Computed values

Within HSE06-D3(BJ)//r2SCAN+rVV10, the etch step (*N)2(*NH)Si(CF3) + H2O(g) → (*N)2Si(CF3)(OH) + *NH2 (H2O breaking the Si-N back bond (to *NH)) on NH2/NH-terminated β-Si3N4(0001) (6.0 and 6.0 nm⁻², respectively) (cell area 1.50 nm²) (remark: r2SCAN+rVV10 missed its lab check on barriers) is found to have an intrinsic barrier from the adsorbed state of 2.28 eV, an energy of the TS referenced to the separated reactants of 1.82 eV and an energy barrier of the back reaction from an intermediate of 0.65 eV. Within rev-vdW-DF2//r2SCAN+rVV10, the reaction OH* + ethanedithiol → C2H5S2* + H2O (ethanedithiol = 1,2-ethanedithiol) on methylated amorphous SiO2 (a model of SiOCH), with 2.8 Si-CH3 and 1.4 OH per nm² (1.45 nm² cell) (remark: r2SCAN+rVV10 missed its lab check on barriers; a lower path may exist; one patch of a glass that a learned potential made; the slab may have a lower form) is found to have a transition-state energy relative to the adsorbed state of 1.71 eV and a transition-state energy referenced to the reactants at infinite separation of 0.93 eV. The etch step (*Si)2(*SiCl)Si• + FNO(g) → (*Si)2(*SiCl)SiF + NO(g) (the dangling bond taking F from FNO) on Si(100)(2×1) with two Cl atoms per dimer (one on each Si) (in-plane cell area of 1.18 nm²) was studied in r2SCAN+rVV10 (remark: this method missed its lab check on barriers; no saddle was found; semilocal DFT tends to lower or remove radicals' barriers), where its ΔE‡ relative to the initial state of the path equals 0.00 eV and its effective activation energy E_a,eff (largest rise from any state to any subsequent state, desorption included) equals 0.11 eV. Within r2SCAN+rVV10, the reaction Mo(NMe2)3* + H2 → MoH(NMe2)2* + HNMe2 on amorphous Al2O3 with 7.2 OH per nm², carrying the product of O-H* + Mo(NMe2)4 → O-Mo(NMe2)3* + HNMe2 (1.11 nm² cell) (remark: not checked against measurements; a spin crossing wasn't calculated; a structure isn't fully relaxed; its electronic state is in doubt; one patch of a glass that a learned potential made; the path was followed in a higher electronic state; the precursor's own reaction is doubtful; the slab has a lower form) is found to have a transition-state energy relative to the adsorbed state of 0.62 eV. Within RPBE//r2SCAN+rVV10, the reaction H* + H* → H2(g) (recombinative desorption) at an adatom and the nearest rest atom (Ge-H and Ge-H) on otherwise bare Si(111) (2×2) adatom surface (surface supercell of 1.54 nm²) (remark: r2SCAN+rVV10 missed its lab check on barriers; its electronic state is in doubt) is found to have a reaction barrier of 1.81 eV and a reverse barrier from the adsorbed products of 0.81 eV. The reaction O-H* + SiPh(OMe)3 → O-SiPh(OMe)2* + MeOH (first ligand exchange) on hydroxylated monoclinic HfO2(-111), with 2.3 terminal OH and 2.3 bridging OH per nm² (1.31 nm² cell) was studied in HSE06-D3(BJ)//r2SCAN+rVV10 (remark: r2SCAN+rVV10 missed its lab check on barriers; a higher saddle may lie on the way; the saddle covers only a later part of the step), where its E_a (relative to the path's starting point) equals 0.79 eV, its apparent barrier referenced to separated reactants equals -1.79 eV, its reverse barrier from the adsorbed products equals 1.62 eV and its E_a,overall incl. desorption (largest energy increase from any state to a later one) equals 1.15 eV. Within HSE06-D3(BJ)//r2SCAN+rVV10, the reaction PH3(g) + CH3* → PH2* + CH4(g) (exchange with a surface group; the molecule's H atom bonds to the surface group's C atom, and the rest of the molecule stays on the surface) at a surface Ga atom at the trench's edge on otherwise clean GaAs(001)-β2(2×4) surface (H adsorbed on a neighbouring As atom, 2.55 nm² slab cell) (remark: not checked against measurements) is found to have a forward reaction barrier from the adsorbed state of 1.60 eV, an apparent barrier referenced to separated reactants of 0.65 eV and a reverse barrier from the adsorbed products of 1.10 eV.